{"formula": "gaseous BMe2Ph⁺", "case": "doublet, cation of: dimethyl(phenyl)borane", "xc": "ωB97X-D3(BJ)", "B partial atomic charge (Hirshfeld) [e]": 0.22, "Hirshfeld partial charge on each Me ligand [e]": 0.04, "Hirshfeld charge of the Ph ligand [e]": 0.70, "Hirshfeld spin population on the B atom": 0.03, "Hirshfeld spin population of each methyl group bound to the central atom": 0.04, "Hirshfeld α−β population summed over the C6H5 ligand": 0.90}
{"formula": "gaseous BMe2(acac)⁻", "case": "doublet, anion of: (acetylacetonato)dimethylborane", "xc": "ωB97X-D3(BJ)", "B partial atomic charge (Hirshfeld) [e]": 0.12, "Hirshfeld partial charge on each Me ligand [e]": -0.22, "Hirshfeld fragment charge q(acac) [e]": -0.69, "Hirshfeld spin population on the B atom": 0.02, "lowest spin population on any one methyl ligand from Hirshfeld analysis": 0.00, "maximum Hirshfeld α − β electron population of any one Me ligand": 0.01}